reconstructed amorphous SiO₂ with F, one impact of a neutral 5 eV Cl atom, 0 K slab, normal-incidence trajectory whose line lies 0.56 Å from F 1.4 Å under the top and 0.92 Å from Si 2.3 Å under the top; r2SCAN molecular dynamics (remark: not checked against measurements; the total energy wasn't well conserved; one trajectory, not a mean; a learned potential made the glass); kinetic energy of the reflected Cl 1.17 eV; share of its energy that the reflected Cl keeps 23.4 %